[Ga(C₂H₆O₂)(H₂O)₄]³⁺ in aqueous solution, octahedral, singlet, ligand bound by 2 alcohol OH, protonated at coordinated alcohol O ×2; ligand, in any protonation state: ethylene glycol | ωB97M-V/SMD//B3LYP-D4 with no outer waters | lowest Wiberg bond order from Ga to the ligand's alcohol OH 0.38 | highest Wiberg bond order from Ga to the ligand's alcohol OH 0.39 | minimum Ga–water Wiberg bond order 0.40 | maximum Ga–OH₂ Wiberg bond index 0.42